r²SCAN+rVV10 predicts that tetragonal P42/nmc Hf0.5Zr0.5O2 (coherent with the (101) plane of the polar phase at -2% biaxial strain, in its own most stable orientation, one SQS supercell (Hf16Zr16O64)) (remark: this method missed its lab check) has a total energy difference with respect to the Pca2_1 ferroelectric film of 53.8 meV per formula unit.